Simulation summary

formula; system; theory; remark; core-level Ga 2p binding-energy shift (relative to its element's mean in the defect-free film) [eV]
a-InGaZnO4 (low density, 4.75 g/cc); "Ga atom (neighbours O at 1.79, 1.85, 1.86 and 1.94 Å; nearest metal Zn at 2.76 Å; 1.73 Å from the defect) at an O vacancy (charge +2; the missing O was bonded to 2 In and 1 Ga; nearest metals Ga at 1.7 Å, In at 2.5 Å, In at 2.7 Å, Zn at 3.1 Å and In at 3.4 Å)"; LAK ΔSCF on r2SCAN geometries; "not checked against measurements; a learned potential made the glass; without the cell's charged background, about 0.2 eV higher per unit of positive charge"; 0.58